K4ICl3 in Cmmm by r2SCAN+rVV10 → ⟨q$_{Bader}$⟩(K) 0.84 e, ⟨q$_{Bader}$⟩(I) -0.79 e, ⟨q$_{Bader}$⟩(Cl) -0.86 e
CaAu$_8$Sn$_3$ in No. 160 by r²SCAN → ⟨q$_{Bader}$⟩(Ca) 1.49 e, ⟨q$_{Bader}$⟩(Au) -0.35 e, ⟨q$_{Bader}$⟩(Sn) 0.43 e
Pd7Bi2Te2 in C2/m by r²SCAN → ⟨q$_{Bader}$⟩(Pd) -0.22 e, ⟨q$_{Bader}$⟩(Bi) 0.64 e, ⟨q$_{Bader}$⟩(Te) 0.13 e
Ti$_4$CuAl$_3$ in No. 51 by r²SCAN → ⟨q$_{Bader}$⟩(Ti) 0.85 e, ⟨q$_{Bader}$⟩(Cu) -1.32 e, ⟨q$_{Bader}$⟩(Al) -0.69 e
Ca3GeS4 in Pmm2 by r²SCAN → ⟨q$_{Bader}$⟩(Ca) 1.52 e, ⟨q$_{Bader}$⟩(Ge) 0.87 e, ⟨q$_{Bader}$⟩(S) -1.35 e
Fr$_2$TlVF$_6$ in No. 166 by r2SCAN+U → ⟨q$_{Bader}$⟩(Fr) 0.93 e, ⟨q$_{Bader}$⟩(Tl) 0.88 e, ⟨q$_{Bader}$⟩(V) 2.11 e, ⟨q$_{Bader}$⟩(F) -0.81 e
In$_2$AlSbSe$_6$ in No. 15 by r2SCAN+rVV10 → ⟨q$_{Bader}$⟩(In) 1.13 e, ⟨q$_{Bader}$⟩(Al) 2.20 e, ⟨q$_{Bader}$⟩(Sb) 1.05 e, ⟨q$_{Bader}$⟩(Se) -0.92 e
Ba$_4$N$_2$F in No. 166 by r2SCAN+rVV10 → ⟨q$_{Bader}$⟩(Ba) 1.14 e, ⟨q$_{Bader}$⟩(N) -1.83 e, ⟨q$_{Bader}$⟩(F) -0.90 e
Cr$_9$Ru$_4$ in No. 166 by r²SCAN → ⟨q$_{Bader}$⟩(Cr) 0.30 e, ⟨q$_{Bader}$⟩(Ru) -0.67 e
SrMg$_4$Ni in No. 51 by r²SCAN → ⟨q$_{Bader}$⟩(Sr) 1.21 e, ⟨q$_{Bader}$⟩(Mg) 0.74 e, ⟨q$_{Bader}$⟩(Ni) -4.15 e
RuRh2Zn in P4/mmm by r²SCAN → ⟨q$_{Bader}$⟩(Ru) 0.21 e, ⟨q$_{Bader}$⟩(Rh) -0.29 e, ⟨q$_{Bader}$⟩(Zn) 0.37 e
HfNiIrAl in No. 216 by r²SCAN → ⟨q$_{Bader}$⟩(Hf) 1.70 e, ⟨q$_{Bader}$⟩(Ni) -0.64 e, ⟨q$_{Bader}$⟩(Ir) -2.84 e, ⟨q$_{Bader}$⟩(Al) 1.78 e
BaSr$_2$Al in No. 123 by r²SCAN → ⟨q$_{Bader}$⟩(Ba) -0.17 e, ⟨q$_{Bader}$⟩(Sr) 1.03 e, ⟨q$_{Bader}$⟩(Al) -1.90 e
Y$_3$Mg$_3$NiPt$_2$ in No. 189 by r²SCAN → ⟨q$_{Bader}$⟩(Y) 1.62 e, ⟨q$_{Bader}$⟩(Mg) 1.37 e, ⟨q$_{Bader}$⟩(Ni) -3.32 e, ⟨q$_{Bader}$⟩(Pt) -2.83 e
Cs$_2$EuI$_2$Cl$_2$ in No. 139 by r2SCAN+rVV10 → ⟨q$_{Bader}$⟩(Cs) 0.84 e, ⟨q$_{Bader}$⟩(Eu) 1.53 e, ⟨q$_{Bader}$⟩(I) -0.78 e, ⟨q$_{Bader}$⟩(Cl) -0.82 e
Zr$_3$Rh$_2$Ir in No. 65 by r²SCAN → ⟨q$_{Bader}$⟩(Zr) 1.63 e, ⟨q$_{Bader}$⟩(Rh) -1.48 e, ⟨q$_{Bader}$⟩(Ir) -1.92 e
La6C2NCl3 in C2/m by r²SCAN → ⟨q$_{Bader}$⟩(La) 1.45 e, ⟨q$_{Bader}$⟩(C) -2.09 e, ⟨q$_{Bader}$⟩(N) -1.86 e, ⟨q$_{Bader}$⟩(Cl) -0.88 e
Mg$_5$RhPd$_6$ in No. 71 by r²SCAN → ⟨q$_{Bader}$⟩(Mg) 1.59 e, ⟨q$_{Bader}$⟩(Rh) -0.59 e, ⟨q$_{Bader}$⟩(Pd) -1.22 e
BaMnRuO$_6$ in No. 149 by r2SCAN+U → ⟨q$_{Bader}$⟩(Ba) 1.71 e, ⟨q$_{Bader}$⟩(Mn) 2.01 e, ⟨q$_{Bader}$⟩(Ru) 2.24 e, ⟨q$_{Bader}$⟩(O) -0.99 e
Al2O3 in Pbcn by r²SCAN → ⟨q$_{Bader}$⟩(Al) 2.59 e, ⟨q$_{Bader}$⟩(O) -1.72 e
CoNiGa$_3$ in No. 74 by r²SCAN → ⟨q$_{Bader}$⟩(Co) -0.39 e, ⟨q$_{Bader}$⟩(Ni) -0.48 e, ⟨q$_{Bader}$⟩(Ga) 0.29 e
SrRh$_4$Sn$_2$ in No. 136 by r²SCAN → ⟨q$_{Bader}$⟩(Sr) 1.36 e, ⟨q$_{Bader}$⟩(Rh) -0.49 e, ⟨q$_{Bader}$⟩(Sn) 0.29 e
Sc$_2$Mn$_3$Si$_4$ in No. 14 by r²SCAN → ⟨q$_{Bader}$⟩(Sc) 1.48 e, ⟨q$_{Bader}$⟩(Mn) 0.29 e, ⟨q$_{Bader}$⟩(Si) -0.96 e
Ag2HgGeO4 in Fmm2 by r²SCAN → ⟨q$_{Bader}$⟩(Ag) 0.64 e, ⟨q$_{Bader}$⟩(Hg) 1.01 e, ⟨q$_{Bader}$⟩(Ge) 2.41 e, ⟨q$_{Bader}$⟩(O) -1.17 e
CaAlNbO$_5$ in No. 15 by r²SCAN → ⟨q$_{Bader}$⟩(Ca) 1.65 e, ⟨q$_{Bader}$⟩(Al) 2.56 e, ⟨q$_{Bader}$⟩(Nb) 2.95 e, ⟨q$_{Bader}$⟩(O) -1.43 e
yttrium selenite in No. 2 by r²SCAN → ⟨q$_{Bader}$⟩(Y) 2.34 e, ⟨q$_{Bader}$⟩(Se) 2.09 e, ⟨q$_{Bader}$⟩(O) -1.22 e
iron monostannide in No. 51 by r²SCAN → ⟨q$_{Bader}$⟩(Fe) -0.05 e, ⟨q$_{Bader}$⟩(Sn) 0.05 e
C8H18MnN16O6 in P-1 by r2SCAN+rVV10 → ⟨q$_{Bader}$⟩(Mn) 1.59 e, ⟨q$_{Bader}$⟩(C) 0.51 e, ⟨q$_{Bader}$⟩(O) -1.28 e, ⟨q$_{Bader}$⟩(N) -0.46 e, ⟨q$_{Bader}$⟩(H) 0.51 e
C$_4$H$_8$N$_{12}$O$_6$ in No. 14 by r2SCAN+rVV10 → ⟨q$_{Bader}$⟩(C) 1.41 e, ⟨q$_{Bader}$⟩(H) 0.47 e, ⟨q$_{Bader}$⟩(O) -0.58 e, ⟨q$_{Bader}$⟩(N) -0.49 e
C6H10N20O6 in P-1 by r2SCAN+rVV10 → ⟨q$_{Bader}$⟩(C) 1.46 e, ⟨q$_{Bader}$⟩(H) 0.49 e, ⟨q$_{Bader}$⟩(O) -0.54 e, ⟨q$_{Bader}$⟩(N) -0.52 e
Mg$_5$In$_5$Sn$_2$ in No. 12 by r²SCAN → ⟨q$_{Bader}$⟩(Mg) 1.42 e, ⟨q$_{Bader}$⟩(In) -0.80 e, ⟨q$_{Bader}$⟩(Sn) -1.53 e
LaBi2O6 in P-31m by r²SCAN → ⟨q$_{Bader}$⟩(La) 2.27 e, ⟨q$_{Bader}$⟩(Bi) 2.40 e, ⟨q$_{Bader}$⟩(O) -1.18 e